BiLaO3 (space group R3c, no. 161) | HSE06 hybrid DFT | calculated minimum vertical gap between the valence and conduction bands: 4.50 eV | calculated E_g (with SOC): 3.91 eV | calculated direct band gap with SOC: 3.99 eV
C2H10F7N2Ta (space group C2/c, no. 15) | r2SCAN+rVV10 | mean N Bader volume: 12.5 Å³ | mean H Bader volume: 3.9 Å³ | mean Ta Bader volume: 8.4 Å³ | mean C Bader volume: 7.7 Å³ | mean F Bader volume: 15.7 Å³
AuGa3La (space group Cmcm, no. 63) | r2SCAN meta-GGA | mean La Bader volume: 22.8 Å³ | mean Au Bader volume: 25.6 Å³ | mean Ga Bader volume: 18.0 Å³
O12Rb2U3Zr (space group R-3m, no. 166) | r2SCAN shifted to the HSE06 gap | long-wavelength refractive index: 1.94 | ion-clamped dielectric constant: 3.78 | index of refraction at 589 nm: 2.00 | Δn(λ → ∞): 0.001 | double refraction for 589 nm light: 0.010 | Abbe number (ν_d): 22
SnCl4·5H2O (space group C2/c) | r2SCAN+rVV10 shifted to the HSE06 gap | RI at 589 nm (along b): 1.65 | refractive index at 589 nm for light polarized at 50° to a: 1.67 | n (λ = 589 nm, E at 35° to c): 1.68
CaIrZnIn (space group Cmc21) | r2SCAN meta-GGA | color coordinate L*: 81 | CIELAB a*: -1 | b* value: 6 | chroma (C*_ab): 6
CdCuGe2O6 (space group C2/c, no. 15) | r2SCAN+U | Bader partial charge averaged over Cu sites: 1.26 e | Bader partial charge averaged over Cd sites: 1.38 e | Bader partial charge averaged over Ge sites: 2.49 e | Bader partial charge averaged over O sites: -1.27 e
FeNi2 (space group Pnma, no. 62) | r2SCAN meta-GGA | 3d-projected local density of states at the Fermi level per eV per iron atom: 0.44 | 3d-projected local density of states at the Fermi level per eV per nickel atom: 0.46
C16H12N8Zn (space group C2/c, no. 15) | r2SCAN+rVV10 | minimum C–H interatomic distance: 1.08 Å | minimum C–N interatomic distance: 1.17 Å | smallest carbon–carbon separation d_min: 1.38 Å | minimum Zn–N interatomic distance: 2.11 Å
IrMoTaZr (space group F-43m, no. 216) | r2SCAN meta-GGA | compression modulus: 230 GPa
ScZrRhZn (space group P4mm) | r2SCAN meta-GGA | bulk resistivity times mean free path along the axis where the product is largest: 20.4 ×10⁻¹⁶ Ω m²
BiSSbTe2 (space group R3m, no. 160) | HSE06 hybrid DFT | calculated minimum vertical gap between the valence and conduction bands: 0.64 eV | calculated E_g (with SOC): 0.00 eV